First-principles data

| crystal | space group | method | remark | mixing energy relative to RuSn₈ and RuPb₈ in the P-62m structure [meV per atom] |
|---|---|---|---|---|
| RuSn₃Pb₅ | Amm2, no. 38 | vdW-DF2 | doubtful: the cell and its end members may not have kept one structure | 16.12 |
| RuSn₅Pb₃ | P-62m, no. 189 | MACE-MPA-0 (machine-learned potential) | doubtful: the cell and its end members may not have kept one structure | -11.46 |